Computed values

Formula, Space group, System, Functional, Remark, Result, expt.
BiCdAsO5, P-1, "+3% biaxial strain in the (001) plane, other dimensions held", DFT (r2SCAN), -, avg. NN distance rNN 1.872 Å; distance from oxygen to the closest atom in its first coordination shell 1.690 Å; maximum first-shell bond length around oxygen 2.452 Å, -
A15 AuTa3, -, +2.4% uniaxial strain along [110], DFT (r2SCAN), -, average DOS within approximately ±0.2 eV of the Fermi level 1.341 states/eV per atom; total energy per atom referenced to zero strain 4.167 meV per atom; uniaxial stress (tension positive) 3.560 GPa, -
SnCu2SeS2, Cc, -, DFT (r2SCAN), -, shear modulus (VRH average) 27.85 GPa; modulus of elasticity (Hill average) 73.82 GPa; νH 0.325; polycrystalline P-wave velocity 4.582 km s⁻¹; isotropic aggregate VS 2.333 km s⁻¹; elastic-constant Debye temperature TD 282.0 K, -
cesium nickel trifluoride, Pm-3m, -, AM05+U, -, net magnetic moment μ 0.00 μB/atom, "CsNiF3 (phase not stated): saturation moment per atom = 0.12 μB (4.2 K, not the form ordering near 2.7 K)"
NbHfPb2O6, P4/mmm, -, SevenNet-0 (machine-learned potential), -, mean atomic volume 14.2 Å³ per atom, -
CsAgC2, P42/mmc, -, PET-OMat-S+D3(BJ) (machine-learned potential), -, enthalpy of formation 0.39 eV per atom, -
Pb4CdS4Se, R3m, +0.75% uniaxial strain along [11-20], SevenNet-0 (machine-learned potential), -, total energy per atom referenced to zero strain 0.177 meV per atom; uniaxial stress (tension positive) 0.291 GPa, -
NiAs-type scandium monotelluride, -, +0.75% shear strain between [1-100] and [11-20], DFT (r2SCAN), -, avg. NN distance rNN 2.951 Å; distance from scandium to the closest atom in its first coordination shell 2.951 Å; maximum first-shell bond length around scandium 2.956 Å, -
Ag2Au8NbTi, P4/mmm, -, DFT (r2SCAN), -, calculated Eg 0.00 eV, -
NbTaCa4O9, P3c1, -, DFT (r2SCAN), doubtful, harmonic mean of the directional hole effective masses 6.069 m₀, -
ZrNiGe2, P4/nmm, -, PET-OMat-S (machine-learned potential), -, lowest optical-branch frequency at the BZ center (negative for an imaginary mode) 90.94 cm-1, -
Ni5Pt3Ge3Si5, Cm, -, DFT-PBEsol, -, enthalpy of formation -0.56 eV per atom, -